Simulation summary

According to r²SCAN, the (10-11) facet of hexagonal PdReN2 [P6_3/mmc] has a surface formation energy of 2.55 J m-2. According to r²SCAN+rVV10, the (0001) facet of trigonal Mo2N3 [P-3m1] has a surface formation energy of 1.52 J m-2. According to r²SCAN, the (2-1-12) surface of Ta10Ge6Si [P-31m] has a surface formation energy of 1.85 J m-2. At the r²SCAN level, the (101) facet of orthorhombic La4O4SeS2 [Amm2] (another cut) shows a surface formation energy of 0.77 J m-2. At the r²SCAN+D4 level, the (0001) facet of hexagonal boron nitride [P-62c] shows a surface formation energy of 0.16 J m-2. According to r²SCAN, the (111) surface of Pb2GeO4 [P42/mbc] has a surface formation energy of 0.36 J m-2. According to r²SCAN, the (20-1) facet of triclinic CdAl12Sn5O24 [P1] has a surface formation energy of 0.82 J m-2. At the r²SCAN level, the (101) facet of monoclinic LaBeB3O7 [Pc] shows a surface formation energy of 1.34 J m-2. At the r²SCAN level, the (10-10) facet of hexagonal Ti3TaO2 [P-6m2] shows a surface formation energy of 2.11 J m-2. According to r²SCAN, the (101) facet of orthorhombic MgAlGe [Pnma] has a surface formation energy of 0.66 J m-2. At the r²SCAN level, the (011) facet of orthorhombic platinum monogermanide shows a surface formation energy of 0.96 J m-2. According to r²SCAN, the (100) facet of triclinic Mn15Co21Zn2 [P-1] has a surface formation energy of 2.32 J m-2. According to r²SCAN, the (100) surface of c-Zr3N4 [I-43d] has a surface formation energy of 2.10 J m-2. According to r²SCAN, the (210) facet of orthorhombic HfSiAs [Pnma] has a surface formation energy of 1.32 J m-2. According to r²SCAN, the (11-22) facet of trigonal BaZrTeO6 [P312] has a surface formation energy of 0.83 J m-2. At the r²SCAN level, the (112) facet of tetragonal Mn8Co13As8 [I-4m2] shows a surface formation energy of 1.50 J m-2. At the r²SCAN level, the (111) facet of tetragonal MgSiB2 [P4_2/mmc] shows a surface formation energy of 1.15 J m-2. At the r²SCAN+rVV10 level, the (110) surface of La27As26I [Pm-3m] shows a surface formation energy of 0.82 J m-2. At the r²SCAN level, the (11-26) surface of Cu3Be8Zn [R3m] shows a surface formation energy of 2.25 J m-2. At the r²SCAN level, the (10-17) facet of rhombohedral ZrNbFe3Rh [R3m] shows a surface formation energy of 2.51 J m-2. At the r²SCAN level, the (10-1) facet of monoclinic Ca6Dy4As6S3 [C2/m] shows a surface formation energy of 0.58 J m-2. According to RPBE, the (2-1-11) surface of Ni2Pt7 [P-31m] has a surface formation energy of 1.34 J m-2. At the r²SCAN+U level, the (10-14) facet of rhombohedral NiMnAl2O6 [R3] (remark: may be polar) shows a surface formation energy of 1.75 J m-2. At the r²SCAN+rVV10 level, the (101) surface of KSnCl3 [Pna21] shows a surface formation energy of 0.22 J m-2.